Computed values

| formula | space group | method | result |
|---|---|---|---|
| RbLaCu2F8 | I422 | HSE06 | maximum absolute local magnetic moment on Cu (atomic-sphere integration) 0.81 μB |
| Li₂CrTiS₄ | P2/m, monoclinic | r2SCAN | theoretical band gap E_g of the nonmetallic spin channel 1.64 eV |
| C9H9N3O6 | P-1 | r²SCAN+rVV10 | VB1–VB2 splitting 0.03 eV |
| Pd₁₂GaSn₃ | P4/mmm, tetragonal | r2SCAN | average interband ε₂ between 800 and 2500 nm 38 |